DFT results

Al$_2$Ca$_3$P$_4$ [C2/c, #15] by DFT-PBEsol -> θ$_D$ from the mean sound velocity 454.2 K
CoCa$_3$O [Pm$\bar{3}$m, #221] by DFT (r2SCAN) (remark: doubtful) -> θ$_D$ from the mean sound velocity 386.1 K
Pd7PbP2 [I4/mmm], +1.2% biaxial strain in the (001) plane by PET-OMat-S (machine-learned potential) -> E$_{strain}$ 3.017 meV/atom, half-trace of the in-plane stress tensor (compression negative) 2.460 GPa
FeNiF6 [R-3] by AM05 -> magnetic moment 0.73 μB per atom
Sn3GeO8 [Pmmm] by mBJ -> effective mass of electrons 0.26 m₀
Sn$_6$CuLa$_2$ [Amm2, #38] by DFT-PBEsol -> V/N 26.1 Å³ per atom
Ni7Cu3 [C2/m] by DFT-PBEsol -> V/N 10.6 Å³ per atom
Mg$_2$SrP$_2$O$_8$ [R$\bar{3}$, #148] by DFT (r2SCAN) -> V/N 11.2 Å³ per atom
Pb$_3$BeS$_4$ [I$\bar{4}$2m, #121], same cell size and shape as BeHg$_3$S$_4$ by DFT (r2SCAN) -> avg. NN distance r$_{NN}$ 2.219 angstrom, average nearest-neighbor distance at the 4-coordinate Pb site 2.645 angstrom
Na2LiCoH6 [P-3m1] by RPA@PBEsol (remark: doubtful: it includes the strain energy of another functional's geometry) -> heat of formation -0.27 eV atom⁻¹
Pb$_4$Pd$_3$ [C2/m, #12] by DFT-PBEsol -> heat of formation -0.23 eV atom⁻¹
Cd$_2$SnPb$_3$Te$_6$ [P$\bar{3}$m1, #164], ordering with P$\bar{3}$m1 symmetry, 17% of pairs unlike by DFT (r2SCAN) -> energy relative to the P3m1 ordering 0.024 meV/atom
Mo$_2$Nb$_2$SeTe$_7$ [P3m1, #156] by PBEsol+DMFT -> largest paramagnetic-state d-shell local moment at long times 0.284 μB, maximum equal-time d-shell moment 1.805 μB, ratio of the quasiparticle effective mass to the band mass 1.148
TlPtPdZr [F$\bar{4}$3m, #216] by DFT-PBEsol -> heat of formation -0.57 eV atom⁻¹
TeAs2 [P-3m1] by SCAN+rVV10 -> V/N 24.2 Å³ per atom
Cs2Na2HfS4 [C222] by rSCAN -> calculated electronic band gap 3.49 eV